Calculations on Ru grain boundary diffusion along the Σ9 (221)[1-10] symmetric tilt boundary in fcc Rh with DFT (PBEsol) (remark: the same calculation in r2SCAN missed its lab check; not relaxed in its magnetic state) yield a segregation energy from its most stable site in bulk Rh (negative if bound) of -0.05 eV.